{"compound": "ordered Ta0.5Nb0.5", "space_group": "Cmmm, orthorhombic", "method": "r²SCAN", "width of hyperbolic range [eV]": 0.00, "mean interband ε2 from 800 to 2500 nm": 9.1}
{"compound": "Fr2VAs2", "space_group": "Ibam", "method": "r²SCAN+rVV10", "hole mass (along c) [m_e]": 0.092}
{"compound": "Mg3Au2Ga", "space_group": "P4/mmm, tetragonal", "method": "r²SCAN", "reflectance (450 nm) [%]": 80, "reflectance (550 nm) [%]": 88, "reflectance (633 nm) [%]": 90, "reflectance (650 nm) [%]": 90}
{"compound": "C8H6Br2CuN2", "space_group": "C2/m, monoclinic", "method": "r²SCAN+rVV10", "field gradient Vzz (Cu) [×10²¹ V/m²]": -8.44, "field gradient's asymmetry (Cu)": 0.27, "quadrupole coupling size (Cu) [MHz]": 44.9, "highest NQR line (Cu) [MHz]": 22.7, "field gradient Vzz (N) [×10²¹ V/m²]": -5.86, "field gradient's asymmetry (N)": 0.38}